{"compound": "atomic Cl adsorbed on Al-terminated θ-CuAl2(001) precovered with 8.2 Cl per nm²", "system": "lateral cell area: 1.46 nm²", "method": "rev-vdW-DF2", "remark": "the surface itself rearranges", "shortest Cl–Al bond length between adsorbate and surface [angstrom]": 2.27}
{"compound": "SiC", "space_group": "P63mc", "system": "recoiling C atom, 4H polytype, on one of the polytype's inequivalent sites, bonded to 4 Si, 192-atom cell at 0 K, kicked along [-0.03 -0.97 1 0.8], 57° from pointing at a bonded neighbour, on a line that passes 1.6 Å from the Si atom 4.1 Å ahead, one trajectory after a recoil of 22.6 eV", "method": "r2SCAN molecular dynamics", "PE at 2.36 fs, referenced to the perfect lattice [eV]": 2.09, "PE at 3.55 fs, referenced to the perfect lattice [eV]": 4.06, "PE at 4.78 fs, referenced to the perfect lattice [eV]": 6.02, "PE at 7.43 fs, referenced to the perfect lattice [eV]": 8.85, "PE at 11.18 fs, referenced to the perfect lattice [eV]": 11.62, "PE at 16.42 fs, referenced to the perfect lattice [eV]": 14.96}